Simulation summary

Compound  Symmetry  Method  Remark  Result
ZnBeTe2  Pmn2_1  r2SCAN and r2SCAN+rVV10  signs depend on the cell's orientation  r23^ion 0.19 pm/V; r42^ion 0.26 pm/V; r51^ion -0.25 pm/V; r13^ion -0.28 pm/V; r33^ion -0.02 pm/V
MgZnS2  Cm  DFT (r2SCAN)  signs depend on the cell's orientation  r11^ion -0.02 pm/V; r23^ion 0.14 pm/V; r42^ion -0.08 pm/V; r21^ion 0.09 pm/V; r31^ion -0.05 pm/V; r53^ion -0.05 pm/V